When NaCa₂GaF₈ [Cmmm] is calculated with r2SCAN shifted to the HSE06 gap, the long-wavelength refractive index is 1.40, the optical permittivity ε_opt is 1.96, the n at 589 nm is 1.41, the long-wavelength birefringence is 0.023, the Δn at 589 nm is 0.024 and the Abbe's number is 100.

We ran r2SCAN+rVV10 shifted to the HSE06 gap on Na2CdGe2Se6 [Cc] and found that its long-wavelength refractive index is 2.38, its optical permittivity ε_opt is 5.66, its n at 589 nm is 2.57, its long-wavelength birefringence is 0.042, its Δn at 589 nm is 0.049 and its direct absorption edge (α = 1 μm⁻¹) is 2.59 eV.

We ran r2SCAN shifted to the HSE06 gap on KMg3Pd(AsO4)3 [C2/c] and found that its long-wavelength refractive index is 1.77, its optical permittivity ε_opt is 3.12, its n at 589 nm is 1.79, its long-wavelength birefringence is 0.107, its Δn at 589 nm is 0.119 and its Abbe's number is 41.

We ran r2SCAN shifted to the HSE06 gap on KTlAgF₆ [C2] and found that its long-wavelength refractive index is 1.53, its optical permittivity ε_opt is 2.33, its n at 589 nm is 1.55, its long-wavelength birefringence is 0.130, its Δn at 589 nm is 0.150 and its Abbe's number is 28.